We ran HSEsol on Mn_V in ZnVAlO₄ (zinc vanadium aluminum oxide) [Imma] (1 out of 4) and found that its M_tot per cell is 10 Bohr magnetons and its largest atomic spin magnetic moment is 3.522 Bohr magnetons. We ran vdW-DF on a neutral O vacancy (next to 2 Ta) in K3ScTa2O9 [P-3m1] (30-atom cell) and found that its electronic DOS in a window of about ±0.4 eV centered on the Fermi energy is 0.350 states/eV per atom. When a 2D form of Sb₄S₃Te₃ [P2/m] (2-layer slab) is calculated with MACE-MPA-0+D3(BJ) (machine-learned potential), the cleavage energy E_cl is 0.44 J m⁻². We ran HSE06 on v_Se× in Mg₃CdSe₄ (magnesium cadmium selenide) [P4̄3m] (32-atom supercell) and found that its computed widest DOS gap near the Fermi level E_F is 2.685 eV and its computed E_gap (HOMO-LUMO) is 2.685 eV. We ran r2SCAN on Al_Fe in Fe₂NiB₂ (iron nickel boride) [P4/mbm] (1 out of 16) and found that its electronic DOS in a window of about ±0.4 eV centered on the Fermi energy is 0.501 states/eV per atom, its DOS spin polarization near E_F is -29.81 %, its M_tot per cell is 34.48 Bohr magnetons and its largest atomic spin magnetic moment is 2.303 Bohr magnetons. When the W-Al compound WAl₅ [P6₃22] is calculated with HSE12s, the electronic DOS in a window of about ±0.4 eV centered on the Fermi energy is 0.160 states/eV per atom. We ran PBEsol on the (101̄0) surface of Hf-Zr-Ti compound Hf₆ZrTi₂ [P6/mmm] (t_film = 8.4 Å) and found that its surface formation energy is 2.11 J m⁻². We ran r2SCAN on the (100) surface of Ba₄SbTe₂Cl [I4/mmm] (t_film = 10.3 Å) and found that its ionization potential (IP) is 3.24 eV. When As_S (5-fold site) in Ba₂SiO₂S₂ [P2₁/m] (1 out of 8) is calculated with PBEsol+SOC, the M_tot per cell is 0.937 Bohr magnetons, the largest atomic spin magnetic moment is 0.301 Bohr magnetons and the maximum absolute site-resolved orbital moment m_orb is 0.002 Bohr magnetons. We ran r2SCAN on K₄NaAt₅ [R3̄m] and found that its cell parameter a is 5.045 Å and its unit-cell parameter c is 62.32 Å. When P_N× in Al₈NP₇ [P4̄m2] (64-site supercell, all Δμ = 0 relative to the elemental phases) is calculated with LDA (remark: doubtful: it includes the strain energy of another functional's geometry), the formation energy is 0.90 eV. We ran optPBE-vdW on the (010) surface of La3NPBi [P21/m] (8.6 Å film) and found that its ionization potential (IP) is 3.25 eV.